When Dy(OH)2Br (P21/m) is calculated with r2SCANh, of the electrons alone, at long wavelengths, the birefringence is 0.080 and the refractive index is 1.867. When chalcopyrite magnesium silicon arsenide (I-42d) (temperature: 300, mass of: As, mass: 31.0) is calculated with Boltzmann equation in r2SCAN+rVV10, with As's mass set to 31, the mean lattice thermal conductivity at 300 K by the Boltzmann equation in r2SCAN, with one element's mass changed is 21.18 W/(m K), the lattice thermal conductivity in its best direction at 300 K by the Boltzmann equation in r2SCAN, with one element's mass changed is 21.23 W/(m K), the lattice thermal conductivity in its worst direction at 300 K by the Boltzmann equation in r2SCAN, with one element's mass changed is 21.09 W/(m K), the ratio of the best direction's lattice thermal conductivity to the worst's at 300 K by the Boltzmann equation in r2SCAN, with one element's mass changed is 1.01, the mean lattice thermal conductivity with one isotope of each element at 300 K by the Boltzmann equation in r2SCAN, with one element's mass changed is 21.61 W/(m K) and the mean width of the phonons, as a share of their frequency, at 300 K by the Boltzmann equation in r2SCAN, with one element's mass changed is 0.68 %. When Bi2OF4 (C2/c) is calculated with r2SCAN+rVV10, the bulk modulus is 65 GPa. We ran r2SCAN+rVV10 on AgPSe (Pnma) and found that its volume is 22.4 Å³ per atom. When the (001) surface of Ti₅N₄ (titanium nitride) (I4/m) is calculated with DFT (r2SCAN), the surface energy is 1.57 J/m². We ran PBEsol with the coupling to phonons on intermetallic Mg₆Rh₅Au (Cmmm) and found that its Sommerfeld coefficient γ is 14.35 mJ/(mol K²). When Ag₂CdGeTe₄ (I-4) is calculated with DFT (r2SCAN), the density is 5.85 g/cm³, the energy above competing phases is -5 meV/atom and the cohesive energy is 2.69 eV/atom. We ran DFT (r2SCAN) on wurtzite magnesium telluride and found that its density is 3.73 g/cm³, its energy above competing phases is -526 meV/atom and its cohesive energy is 3.05 eV/atom. When it is measured, the density is 3.85 g/cm³ (wurtzite). When MgTe (phase not stated) is measured, the cohesive energy is 132 kcal/mol (four-coordinate structure).